DFT results

Task: estimate the DFT (PBEsol) result for orthorhombic TiVRuSi2 in Pmc2_1, No. 26 (remark: doubtful: the cell and its end members may not have kept one structure).
Answer: energy of mixing from Ti2RuSi2 and V2RuSi2 in the P4/mbm structure 9.253 meV/atom